{"compound": "CaAu4Ag2(101)", "space_group": "I4/mmm", "system": "8.5 Å thick", "method": "HSE06", "mean density of states in a window of roughly ±0.2 eV centred on E_F [states/eV per atom]": 0.250}
{"compound": "FrLiMgTe2", "space_group": "I-4m2", "method": "r²SCAN+D3(BJ)-ATM", "directionally averaged hole effective mass (harmonic mean) [m0]": 0.662}